Task: estimate the optB88-vdW result for BaLa2Se3 (P-3m1).
Answer: density of states within about 0.2 eV of the Fermi level 0.476 states/eV per atom